Calculated properties

Experimentally, CuGaTe2 (I-42d) has a band gap of 1.24 eV (chalcopyrite, direct). At the DD-RSH-CAM level, chalcopyrite CuGaTe₂ (I4̄2d, #122) shows a calculated E_g of 1.46 eV.
According to hybrid DFT (HSE06), In2PtAg (P4/mmm) has a calculated E_g of 0.00 eV.